Calculated properties

crystal & space group & functional & electron band mass [m_0] \\
\hline
vacancy-ordered double perovskite cesium hexabromotellurate(IV) & Fm$\bar{3}$m & r2SCAN meta-GGA & 0.46 \\